Simulation summary

[r²SCAN-L] ZnZrIrNi (F4̄3m): formation energy = -0.54 eV/atom
[DFT (PBEsol)] TiMo₂ (Fd3̄m): volume = 16.4 Å³/atom